Formula & Space group & Case & Theory & Remark & Maximum zone-center phonon frequency (no LO-TO splitting) [1/cm] \\
\hline
Si2C3 & I-4m2 & - & DFT-PBEsol & without LO-TO splitting & 1009 \\
tetragonal FeNi3Al4 & P4/mmm, #123 & +1.2% biaxial strain in the (100) plane & DFT-HSE06 & without LO-TO splitting & 423 \\
triclinic VNIF3 & P-1, #2 & - & HSE06+D3(BJ) & without LO-TO splitting & 1147 \\
monoclinic PbHg4Te3Se2 & C2/m, #12 & - & DFT-r2SCAN & without LO-TO splitting & 140 \\
NiAs-type SnCu & P6_3/mmc, #194 & +3% shear strain between [0001] and [11-20] & PET-OMAD-S (machine-learned potential) & without LO-TO splitting & 234 \\
HfZr2Pt3In3 & Amm2 & - & DFT-r2SCAN & without LO-TO splitting & 206 \\
HfTi2PtAu2Al3 & Amm2 & - & DFT-PBEsol & without LO-TO splitting & 376 \\
trigonal K2PbSnBi2 & P3m1, #156 & - & DFT-PBEsol & without LO-TO splitting & 145 \\
vanadium aluminum carbide MAX phase & P6_3/mmc, #194 & -1% biaxial strain in the (11-20) plane & MACE-MPA-0 (machine-learned potential) & without LO-TO splitting & 538 \\
tetragonal RbK4CuO2S & P4/mmm, #123 & - & DFT-PBEsol & without LO-TO splitting & 637 \\
monoclinic GaAl2B2N5 & Cm, #8 & +5.4% shear strain between [001] and [010] & DFT-PBEsol & without LO-TO splitting & 998 \\
orthorhombic zinc diphosphide (ZnP2) & Pna2_1, #33 & - & DFT-r2SCAN & without LO-TO splitting & 474 \\
tetragonal ZrNbN2 & P4/mmm, #123 & +1.12% shear strain between [110] and [001] & DFT-PBEsol & without LO-TO splitting & 532 \\
tetragonal WPtCd & P4/nmm, #129 & -3% biaxial strain in the (001) plane & MACE-MPA-0 (machine-learned potential) & without LO-TO splitting & 181 \\
tetragonal MnFe2Ni & I4/mmm, #139 & -1% biaxial strain in the (001) plane & PET-OMat-S (machine-learned potential) & without LO-TO splitting & 269 \\
cubic LiVF6 & Fm-3m, #225 & - & DFT-PBEsol & without LO-TO splitting & 677 \\
tetragonal BaCa4Cd & P4/mmm, #123 & +3% biaxial strain in the (001) plane, other dimensions held & AM05 & without LO-TO splitting & 167 \\
cubic BaMgZn2 & Fm-3m, #225 & - & MACE-MPA-0 (machine-learned potential) & without LO-TO splitting & 132 \\
tetragonal Rb5AuO2Te & P4/mmm, #123 & - & DFT-r2SCAN & without LO-TO splitting & 585 \\
tetragonal Ti2VSn & P4/mmm, #123 & - & DFT-HSE06 & without LO-TO splitting & 300 \\
tetragonal CaLa2GeN & P4/mmm, #123 & - & DFT-PBEsol & without LO-TO splitting & 345 \\
tetragonal Cs2KMoBrF5 & I4mm, #107 & +3% biaxial strain in the (001) plane, other dimensions held & DFT-r2SCAN & without LO-TO splitting & 468 \\
trigonal In4NAs3 & P3m1, #156 & - & PET-MAD-S 1.6 (machine-learned potential) & without LO-TO splitting & 514 \\
cubic TiIrPdCu & F-43m, #216 & - & DFT-HSE06 & without LO-TO splitting & 237 \\